According to r2SCAN, GeSi2O6 [No. 15] has a formation energy of -2.58 eV per atom.

At the r2SCAN+rVV10 level, Hf3GaN [Cmcm] shows a formation energy of -1.17 eV per atom.

According to r2SCAN, ZrNi4Ge2 [No. 136] has a formation energy of -0.47 eV per atom.

According to r2SCAN, Ca3RhGa3 [No. 12] has a formation energy of -0.61 eV per atom.

At the r2SCAN+rVV10 level, LiSnP [No. 186] shows a formation energy of -0.36 eV per atom.

According to r2SCAN+rVV10, Mg2ZnO3 [No. 71] has a formation energy of -2.55 eV per atom.

At the r2SCAN level, ordered Hf0.25Zr0.75O2 [No. 1] shows a formation energy of -3.74 eV per atom.

According to r2SCAN, CePdGa6 [No. 123] has a formation energy of -0.55 eV per atom.